First-principles data

rhombohedral FeAlO3 (R32, rhombohedral), under an applied pressure of 4 GPa by HSE03 -> calculated band gap 3.63 eV